First-principles data

r2SCAN meta-GGA predicts that Pd3Ag2Sb [Cmmm] has an enthalpy of formation of -0.23 eV atom⁻¹. HSE06 hybrid DFT gives Zr2Ni12Si7 [P-3] (-3.6% biaxial strain in the (11-20) plane) a N(E) within ~0.4 eV of EF of 0.311 states/eV per atom, a total energy per atom referenced to zero strain of 30.55 meV per atom and a mean in-plane stress σ∥ (positive = tensile) of -11.85 GPa. DFT (PBEsol) gives YGa2 [Cmcm] a N(E) within ~0.2 eV of EF of 0.466 states/eV per atom. PBEsol+U gives YCr2AlO6 [R3] (R3 order with 12% unlike pairs) (remark: not the ground state) a maximum atom-resolved spin moment of 2.960 Bohr magnetons. HSE06+D3 gives SiTe (silicon monotelluride) [C2] (-0.5% [100] uniaxial strain) a largest Te–ligand distance in the first coordination shell of 2.523 Å and an average lateral strain of 0.157 %. DFT-LDA gives L12 Ni3Fe [Pm-3m] (under biaxial strain of +4.5% in the (111) plane) (remark: doubtful) a Fermi-surface average of vF of 2.875 10⁵ m/s. HSE06 hybrid DFT gives Ga2AlPS3 [Cm] a calculated smallest direct gap of 2.225 eV. PBEsol+DMFT predicts that PdCu4 [P4_2/m] has a maximum PM-phase persistent d-shell moment of 0.013 Bohr magnetons, a max. instantaneous d moment of 0.583 Bohr magnetons and a quasiparticle mass enhancement of 1.004.